Computed values

With r2SCAN, we obtain for CoY2C (space group Immm) a mean atomic volume of 20.5 A^3/atom.

Calculations on a neutral O monovacancy (V_O) in Sc2Sr3O6 (space group I4/mmm) (O-rich conditions) with r2SCAN yield a formation enthalpy of 6.19 eV.

Calculations on Co4Fe5 (space group I4/mmm) (compare: elements) with LDA yield a LDA equilibrium volume of 10.56 A^3/atom, a LDA-calculated formation enthalpy ΔHf at 0 K of 0.127 eV/atom and a largest atomic magnetic moment in the local density approximation of 2.58 μ_B.

With r2SCAN, we obtain for Ag(SO2)(AsF6) (space group P21/c) a magnetization M of 0.00 μB per atom.